Ge(100)-(2×1) where each dimer bears one SH on one atom and one H on the other, the SH all on the same side of the row, recoil ejection of H from the surface, kick along the outward normal to the H atom, which has 1 H-S bond to the surface and is outermost, 1.28 nm² cell at 0 K, one trajectory after a recoil of 4.562 eV by r2SCAN molecular dynamics -> perpendicular kinetic energy E⊥ of H at 1.86 fs 3.99 eV, perpendicular kinetic energy E⊥ of H at 3.95 fs 2.50 eV, perpendicular kinetic energy E⊥ of H at 6.58 fs 1.08 eV, perpendicular kinetic energy E⊥ of H at 11.15 fs 0.38 eV, perpendicular kinetic energy E⊥ of H at 18.01 fs 0.22 eV
clean Mo(110) + 21.5 H/nm², recoil ejection of H from the surface, kick along the outward normal to the H atom, which has 2 H-Mo bonds to the surface and is outermost, 0.84 nm² cell at 0 K, one trajectory after a recoil of 2.728 eV by r2SCAN molecular dynamics -> perpendicular kinetic energy E⊥ of H at 2.45 fs 2.09 eV, perpendicular kinetic energy E⊥ of H at 5.54 fs 1.03 eV, perpendicular kinetic energy E⊥ of H at 10.3 fs 0.38 eV, perpendicular kinetic energy E⊥ of H at 17.54 fs 0.19 eV, perpendicular kinetic energy E⊥ of H at 25.28 fs 0.13 eV